Within r²SCAN ΔSCF, a Zr atom (bonded to 6 O at 2.00 to 2.46 Å and 1 Cl at 2.47 Å; bonded to the added Cl; 3.4 Å into the monoclinic ZrO2(010) from the electrode's outer plane) at Cl on O's site (2.1 Å into the monoclinic ZrO2(010) from the electrode's outer plane) in a stack of TiN(001)/m-ZrO₂(010)/TiN(001) stack with 5.5 extra O atoms per nm² (remark: atoms' shifts narrowly missed their lab check; one small model of the interface; without the defect, a final state screened by an electron from the metal, up to 1 eV under the poorly screened one; a final state screened by an electron from the metal, up to 1 eV under the poorly screened one) is found to have a core-level Zr 3d binding-energy shift (relative to the same atom without the defect) of -0.07 eV.
a 6-atom Ir cluster on bare α-MoO3(010) was studied in r²SCAN+rVV10 (remark: this method missed its lab check; reactions weren't searched for, so a lower one may exist), where its energy of a form that breaks surface bonds, relative to the lowest intact form equals -0.02 eV.
Within transition-state theory on optB88-vdW//r²SCAN+rVV10, tricarbonyl(trimethylenemethane)ruthenium adsorbed on a full inhibitor layer of aniline (bound by aniline → C6H6N* + ½ H2; 2.0 per nm²), less one molecule per cell, on bare W(110) (1.48 nm² cell) (remark: not checked against measurements; the adsorbed molecule has taken so much charge that it has all but reacted; with estimated vibrations) is found to have a Arrhenius activation energy of molecular desorption (250 °C) of 5.42 eV, a log10 of the rate constant of molecular desorption in s⁻¹ (150 °C) of -44.3, a log10 of the rate constant of molecular desorption in s⁻¹ (250 °C) of -31.9 and a log10 of the rate constant of molecular desorption in s⁻¹ (350 °C) of -23.5.
Within B2GP-PLYP-D3(BJ)//ωB97X-D3(BJ), dissociative electron capture by SnO to give Sn + O⁻ in the gas phase (remark: not checked against measurements; an atom's spin-orbit lowering may be too small) is found to have a thermochemical threshold energy at 0 K of 4.14 eV.
The reaction [C6H6N]* + HfCpCl3 → Cl* + [C6H6N]Hf(C5H5)Cl2 (HfCpCl3 = trichloro(cyclopentadienyl)hafnium) at a full inhibitor layer of aniline (bound by aniline → C6H6N* + ½ H2; 5.4 per nm²), less one molecule per cell, on bare (111) face of copper (cell footprint 1.48 nm²) was studied in optB88-vdW//r²SCAN+rVV10 (remark: not checked against measurements), where its reaction energy (from the separated reactants to the separated products) equals 0.07 eV.
Within r²SCAN+rVV10, the reaction Si-CH3 + HCl → Si-Cl + CH4 of one molecule with one Si-CH3 bond in porous carbon-doped oxide (SiCOH) with a methyl-to-silicon ratio of 2:3 (Si₂₇C₁₈O₄₅H₅₄ supercell) (reaction at the bond whose TS lies lowest of those examined) (remark: barely checked against measurements; the glass is a bond-switching model; probably about 0.2 eV too low, to judge by coupled cluster on molecules) is found to have an activation barrier (from the molecule's lowest state beside the bond) of 1.84 eV.
Within ωB97X-D3(BJ), gaseous SnCpCl3⁺ (doublet, cation of: trichloro(cyclopentadienyl)tin) is found to have a Hirshfeld charge on the Sn atom of 0.60 e, a Hirshfeld charge on the cyclopentadienyl ligand of 0.68 e, a Hirshfeld charge on each Cl atom of -0.10 e, a Hirshfeld spin population on the Sn atom of 0.02, a Hirshfeld spin population on the cyclopentadienyl ligand of 0.97 and a Hirshfeld spin population on each Cl atom of 0.01.
Within rev-vdW-DF2 on r²SCAN+rVV10 geometries, single Li atom on free-standing monolayer 1H-MoTe₂ with one Te of the top layer substituted by O (remark: the same calculation in r2SCAN+rVV10 missed its lab check) is found to have a binding energy (at its deepest site, against the free atom, positive if bound) of 2.11 eV, an energy relative to the free atom (at the transition state for passing through) of 0.70 eV, an energy relative to an adatom on the pristine sheet (at its deepest site) of -0.79 eV and an energy relative to an adatom on the pristine sheet (at the transition state for passing through) of 2.03 eV.
The reaction EtOH → OEt* + H* (by O-H scission; EtOH = ethanol) on amorphous HfO₂ film surface with an areal OH density of 6.7/nm² (cell footprint 1.19 nm²) was studied in r²SCAN+rVV10 (remark: this method missed its lab check on barriers; one patch of a glass that a learned potential made), where its activation barrier (from the adsorbed state) equals 0.57 eV and its transition-state energy (relative to the separated reactants) equals -0.63 eV.
oxygen vacancy in amorphous indium–gallium–zinc oxide (In:Ga:Zn atomic ratio 1:2:1) (sample #1, 171 atoms) was studied in HSE06 + transition-state theory with r²SCAN prefactors (remark: a learned potential made the glass; not checked against measurements), where its activation energy of the defect's diffusivity (charge +2, 100 to 400 °C) equals 1.60 eV and its log10 of the diffusivity's Arrhenius prefactor in cm²/s (charge +2, 100 to 400 °C) equals -0.3.
an adatom of Co on free-standing monolayer 2H-WS2 was studied in dielectric-dependent range-separated hybrid r²SCAN, where its most stable charge with Fermi level in mid gap equals 1 e, its highest stable charge equals 1 e and its lowest stable charge equals -1 e.
lutetium-doped zinc blende Al₀.₈₃Sc₀.₁₇N, 16.7 at.% on the cation sublattice (zero stress, one Al₃₂Sc₈Lu₈N₄₈ special quasirandom structure (SQS)) was studied in HSE06 on r²SCAN+rVV10 geometries (remark: this method missed its lab check), where its calculated band gap (counting any defect levels) equals 3.92 eV.